{"formula": "EtCOOH adsorbed on hydroxylated monoclinic ZrO2(-111), with 4.5 bridging OH per nm²", "case": "coverage 0.75 per nm², intact", "xc": "rev-vdW-DF2//r2SCAN+rVV10", "remark": "not checked against measurements; at best metastable, as a reacted form is lower in r2SCAN+rVV10; a bond of the surface opens", "binding energy to the surface (negative if bound) [eV]": -1.37}
{"formula": "hexafluoroacetylacetone (enol) adsorbed on amorphous Al2O3 with 7.2 OH per nm²", "case": "coverage 0.90 per nm², intact", "xc": "ωB97M-V//r2SCAN+rVV10", "remark": "not checked against measurements; one small patch, and a learned potential made the glass; the surface is metastable, as it has a lower form", "binding energy to the surface (negative if bound) [eV]": -1.29}
{"formula": "SiHMe3 adsorbed on hydroxylated monoclinic HfO2(-111), with 2.3 terminal OH, 2.3 bridging OH and 2.3 H2O per nm²", "case": "coverage 0.76 per nm², intact", "xc": "r2SCAN+rVV10", "remark": "not checked against measurements", "binding energy to the surface (negative if bound) [eV]": -0.69}
{"formula": "CoCp(CO)2 adsorbed on β-Si3N4(0001) with 6.0 OH and 6.0 NH per nm²", "case": "coverage 0.67 per nm², intact", "xc": "HSE06-D3//r2SCAN+rVV10", "remark": "not checked against measurements; the surface is metastable, as it has a lower form", "binding energy to the surface (negative if bound) [eV]": -0.64}